First-principles data

CdAlSbTe (space group R3m, No. 160)
functional: r2SCAN+rVV10, averaged at 300 K
average effective mass of holes: 0.41 m_0

SrZnSe2 (space group P-4m2)
functional: r2SCAN+rVV10, without spin-orbit coupling, averaged at 300 K, over all directions
average effective mass of holes: 1.47 m_0

ZnBeO2 (space group Pna21, No. 33)
functional: r2SCAN+rVV10, averaged at 300 K
average effective mass of holes: 2.33 m_0

Bi2Zr4O11 (space group C2/c, No. 15)
functional: r2SCAN, without spin-orbit coupling, averaged at 300 K, over all directions
average effective mass of holes: 3.41 m_0

LiHgPS4 (space group I-4, No. 82)
functional: r2SCAN, averaged at 300 K, over all directions
average effective mass of holes: 1.18 m_0

Ba3OsN3 (space group P63/m, No. 176)
functional: r2SCAN+rVV10, without spin-orbit coupling, averaged at 300 K, over all directions
average effective mass of holes: 2.35 m_0

orthorhombic neodymium chromite
functional: r2SCAN+U+rVV10, without spin-orbit coupling, averaged at 300 K, over all directions
average effective mass of holes: 3.97 m_0

beta-CdP2 (space group P43212)
functional: r2SCAN, without spin-orbit coupling, averaged at 300 K, over all directions
average effective mass of holes: 0.94 m_0

Ga3BN4 (space group Cm, No. 8)
functional: r2SCAN+rVV10, averaged at 300 K
average effective mass of holes: 0.79 m_0

Ho3CoO6 (space group Cmc21)
functional: r2SCAN+rVV10, without spin-orbit coupling, averaged at 300 K, over all directions
average effective mass of holes: 25.10 m_0

Ca2VO3 (space group P-3m1, No. 164)
functional: r2SCAN+rVV10, without spin-orbit coupling, averaged at 300 K, over all directions
average effective mass of holes: 12.16 m_0

ordered Cd0.8Zn0.2S (space group R3m, No. 160)
functional: r2SCAN, averaged at 300 K, over all directions
average effective mass of holes: 1.03 m_0

ZnIn2GeN4 (space group Pc)
functional: r2SCAN, averaged at 300 K, over all directions
average effective mass of holes: 0.97 m_0

Y3CoO6 (space group R-3, No. 148)
functional: r2SCAN+rVV10, without spin-orbit coupling, averaged at 300 K, over all directions
average effective mass of holes: 13.35 m_0

Mg2ZnO3 (space group P-3m1, No. 164)
functional: r2SCAN, averaged at 300 K, over all directions
average effective mass of holes: 2.73 m_0

Ca2Cu2HfS5 (space group C2/m, No. 12)
functional: r2SCAN, without spin-orbit coupling, averaged at 300 K, over all directions
average effective mass of holes: 0.91 m_0